When Ce-doped antipolar orthorhombic Pbca Hf0.5Zr0.5O2 with 12.5% of the cation sites occupied by Ce (Hf14Zr14Ce4O64 SQS supercell, one configuration, matched to the polar phase's (001) plane at 0% biaxial strain, own lowest-energy orientation) is calculated with r2SCAN+rVV10 (remark: not checked against measurements), the minimum pseudocubic lattice parameter is 5.076 Å, the middle pseudocubic lattice parameter is 5.093 Å and the longest cell edge in the pseudocubic setting is 5.289 Å.
When polar orthorhombic Hf0.5Zr0.5O2 (No. 29) with 3.12% of the anions replaced by N and 1.56% of the O sites vacant to balance charge (Hf16Zr16O61N2 SQS supercell, one configuration, matched to the polar phase's (111) plane at +2% biaxial strain, own lowest-energy orientation) is calculated with PBEsol (remark: not checked against measurements), the minimum pseudocubic lattice parameter is 5.078 Å, the middle pseudocubic lattice parameter is 5.101 Å and the longest cell edge in the pseudocubic setting is 5.293 Å.
When Sn-doped polar orthorhombic ZrO2 (Pca2₁) with Sn on 6.25% of cation sites (Zr30Sn2O64 SQS supercell, one configuration, matched to the polar phase's (001) plane at +2% biaxial strain, own lowest-energy orientation) is calculated with r2SCAN+rVV10 (remark: not checked against measurements), the minimum pseudocubic lattice parameter is 5.005 Å, the middle pseudocubic lattice parameter is 5.158 Å and the longest cell edge in the pseudocubic setting is 5.381 Å.
We ran LDA on Mg-doped tetragonal (P42/nmc) Hf0.5Zr0.5O2 with Mg on 6.25% of cation sites and compensating vacancies on 3.12% of O sites (Hf15Zr15Mg2O62 SQS supercell, one configuration, matched to the polar phase's (111) plane at -2% biaxial strain, own lowest-energy orientation) (remark: not checked against measurements; the tetragonal cell is distorted, and is tetragonal only on average) and found that its minimum pseudocubic lattice parameter is 5.017 Å, its middle pseudocubic lattice parameter is 5.035 Å and its longest cell edge in the pseudocubic setting is 5.085 Å.
When Ba-Ta co-doped Pbcn ZrO2 (6.25 cat.% Ba, 12.5 cat.% Ta) (zero stress, one Zr26Ta4Ba2O64 special quasirandom structure (SQS)) is calculated with r2SCAN (remark: not checked against measurements), the minimum pseudocubic lattice parameter is 4.998 Å, the middle pseudocubic lattice parameter is 5.259 Å and the longest cell edge in the pseudocubic setting is 5.700 Å.
We ran LDA on antipolar orthorhombic (Pbca) HfO2 with Sc on 6.25% of the cation sites and compensating vacancies on 1.56% of the O sites (clamped to the polar phase's (111) plane at -3% biaxial strain, in its own lowest orientation, one quasi-random Hf30Sc2O63 cell) (remark: not checked against measurements) and found that its minimum pseudocubic lattice parameter is 4.904 Å, its middle pseudocubic lattice parameter is 4.964 Å and its longest cell edge in the pseudocubic setting is 5.117 Å.
When the antipolar Pbca phase of ZrO2 with La and W substituted on 12.5% and 6.25% of the cation sites, respectively (zero stress, one Zr26La4W2O64 special quasirandom structure (SQS)) is calculated with LDA (remark: not checked against measurements), the minimum pseudocubic lattice parameter is 5.064 Å, the middle pseudocubic lattice parameter is 5.100 Å and the longest cell edge in the pseudocubic setting is 5.262 Å.
We ran PBEsol on antipolar orthorhombic (Pbca) ZrO2 with Gd on 12.5% of the cation sites and compensating vacancies on 3.12% of the O sites (clamped to the polar phase's (111) plane at +2% biaxial strain, in its own lowest orientation, one quasi-random Zr28Gd4O62 cell) (remark: not checked against measurements) and found that its minimum pseudocubic lattice parameter is 5.128 Å, its middle pseudocubic lattice parameter is 5.183 Å and its longest cell edge in the pseudocubic setting is 5.289 Å.
We ran r2SCAN on polar orthorhombic (Pca21) Hf0.5Zr0.5O2 with Sr on 3.12% of the cation sites and compensating vacancies on 1.56% of the O sites (clamped to the polar phase's (111) plane at +2% biaxial strain, in its own lowest orientation, one quasi-random Zr16Hf15SrO63 cell) (remark: not checked against measurements) and found that its minimum pseudocubic lattice parameter is 5.101 Å, its middle pseudocubic lattice parameter is 5.134 Å and its longest cell edge in the pseudocubic setting is 5.323 Å.
We ran LDA on antipolar orthorhombic Pbca Hf0.75Zr0.25O2 with 6.25% uncompensated O vacancies on the O sites (zero stress, one Hf24Zr8O60 special quasirandom structure (SQS)) (remark: not checked against measurements) and found that its minimum pseudocubic lattice parameter is 4.958 Å, its middle pseudocubic lattice parameter is 4.972 Å and its longest cell edge in the pseudocubic setting is 5.181 Å.
When tetragonal (P42/nmc) HfO2 with La on 12.5% of the cation sites and compensating vacancies on 3.12% of the O sites, with the dopants filling adjacent cation planes in turn, normal to the polar phase's c axis (stress-free, Hf28La4O62 cell) is calculated with PBEsol (remark: not checked against measurements; the tetragonal cell is distorted, and is tetragonal only on average), the minimum pseudocubic lattice parameter is 5.115 Å, the middle pseudocubic lattice parameter is 5.156 Å and the longest cell edge in the pseudocubic setting is 5.170 Å.
When the antipolar Pbca phase of Hf0.5Zr0.5O2 with Al and W substituted on 6.25% and 3.12% of the cation sites, respectively (zero stress, one Zr15Hf14Al2WO64 special quasirandom structure (SQS)) is calculated with r2SCAN+rVV10 (remark: not checked against measurements), the minimum pseudocubic lattice parameter is 4.983 Å, the middle pseudocubic lattice parameter is 5.047 Å and the longest cell edge in the pseudocubic setting is 5.209 Å.
When non-polar orthorhombic (Pbcn) HfO2 with N on 3.12% of the anion sites and compensating vacancies on 1.56% of the O sites (epitaxially matched to polar-phase (111) at +2% in-plane biaxial strain, oriented to minimize its own energy, Hf32O61N2 cell) is calculated with r2SCAN+rVV10 (remark: not checked against measurements), the minimum pseudocubic lattice parameter is 5.010 Å, the middle pseudocubic lattice parameter is 5.185 Å and the longest cell edge in the pseudocubic setting is 5.503 Å.
When Sc+W co-substituted ZrO2 with the tetragonal P42/nmc structure (cation-site fractions: 12.5% Sc, 6.25% W) (zero stress, one Zr26Sc4W2O64 special quasirandom structure (SQS)) is calculated with r2SCAN+rVV10 (remark: not checked against measurements), the minimum pseudocubic lattice parameter is 5.068 Å, the middle pseudocubic lattice parameter is 5.088 Å and the longest cell edge in the pseudocubic setting is 5.201 Å.
We ran r2SCAN+rVV10 on Y-W co-doped Pbcn Hf0.5Zr0.5O2 (6.25 cat.% Y, 3.12 cat.% W) (zero stress, one Zr15Hf14Y2WO64 special quasirandom structure (SQS)) (remark: not checked against measurements) and found that its minimum pseudocubic lattice parameter is 4.978 Å, its middle pseudocubic lattice parameter is 5.207 Å and its longest cell edge in the pseudocubic setting is 5.686 Å.
We ran PBEsol on Er-doped polar orthorhombic Hf0.5Zr0.5O2 (Pca2₁) with Er on 6.25% of cation sites and charge-compensating vacancies on 1.56% of O sites (Hf15Zr15Er2O63 SQS supercell, one configuration, matched to the polar phase's (111) plane at 0% biaxial strain, own lowest-energy orientation) (remark: not checked against measurements) and found that its minimum pseudocubic lattice parameter is 5.050 Å, its middle pseudocubic lattice parameter is 5.090 Å and its longest cell edge in the pseudocubic setting is 5.246 Å.
When Lu-doped tetragonal (P42/nmc) HfO2 with Lu on 6.25% of cation sites and compensating vacancies on 1.56% of O sites (Hf30Lu2O63 SQS supercell, one configuration, matched to the polar phase's (111) plane at 0% biaxial strain, own lowest-energy orientation) is calculated with r2SCAN (remark: not checked against measurements), the minimum pseudocubic lattice parameter is 5.081 Å, the middle pseudocubic lattice parameter is 5.087 Å and the longest cell edge in the pseudocubic setting is 5.191 Å.
When O-deficient Mg-doped monoclinic ZrO2 (P21/c), 3.12% of cations replaced by Mg, 1.56% of O sites vacant to balance the dopant and 3.12% more vacant and uncompensated (zero stress, one Zr31MgO61 special quasirandom structure (SQS)) is calculated with r2SCAN+rVV10 (remark: not checked against measurements), the minimum pseudocubic lattice parameter is 5.140 Å, the middle pseudocubic lattice parameter is 5.198 Å and the longest cell edge in the pseudocubic setting is 5.305 Å.
We ran LDA on the antipolar Pbca phase of HfO2 with Al and Mo substituted on 6.25% and 3.12% of the cation sites, respectively (zero stress, one Hf29Al2MoO64 special quasirandom structure (SQS)) (remark: not checked against measurements) and found that its minimum pseudocubic lattice parameter is 4.921 Å, its middle pseudocubic lattice parameter is 4.983 Å and its longest cell edge in the pseudocubic setting is 5.148 Å.
When orthorhombic antipolar ZrO2 (space group No. 61, Pbca) containing gallium on 12.5% of its cation sites and charge-balancing oxygen vacancies on 3.12% of its O sites (Zr28Ga4O62 SQS supercell, one configuration, matched to the polar phase's (111) plane at +2% biaxial strain, own lowest-energy orientation) is calculated with LDA (remark: not checked against measurements), the minimum pseudocubic lattice parameter is 5.015 Å, the middle pseudocubic lattice parameter is 5.071 Å and the longest cell edge in the pseudocubic setting is 5.203 Å.
When orthorhombic antipolar HfO2 (space group No. 61, Pbca) containing barium on 6.25% of its cation sites and charge-balancing oxygen vacancies on 3.12% of its O sites (Hf30Ba2O62 SQS supercell, one configuration, matched to the polar phase's (111) plane at +2% biaxial strain, own lowest-energy orientation) is calculated with LDA (remark: not checked against measurements), the minimum pseudocubic lattice parameter is 4.991 Å, the middle pseudocubic lattice parameter is 5.104 Å and the longest cell edge in the pseudocubic setting is 5.265 Å.
We ran LDA on Hf0.5Zr0.5O2:Ti (12.5 cat%) in the monoclinic P21/c phase (Hf14Zr14Ti4O64 SQS supercell, one configuration, matched to the polar phase's (111) plane at -2% biaxial strain, own lowest-energy orientation) (remark: not checked against measurements; the monoclinic phase is strongly distorted) and found that its minimum pseudocubic lattice parameter is 4.969 Å, its middle pseudocubic lattice parameter is 5.072 Å and its longest cell edge in the pseudocubic setting is 5.272 Å.
When Y+V co-substituted Hf0.5Zr0.5O2 with the tetragonal P42/nmc structure (cation-site fractions: 9.38% Y, 9.38% V) (zero stress, one Hf13Zr13Y3V3O64 special quasirandom structure (SQS)) is calculated with PBEsol (remark: not checked against measurements), the minimum pseudocubic lattice parameter is 5.071 Å, the middle pseudocubic lattice parameter is 5.099 Å and the longest cell edge in the pseudocubic setting is 5.177 Å.
We ran PBEsol on antipolar orthorhombic (Pbca) ZrO2 with Zn on 3.12% of the cation sites and W on 3.12% of the cation sites (stress-free, one quasi-random Zr30ZnWO64 cell) (remark: not checked against measurements) and found that its minimum pseudocubic lattice parameter is 5.014 Å, its middle pseudocubic lattice parameter is 5.066 Å and its longest cell edge in the pseudocubic setting is 5.236 Å.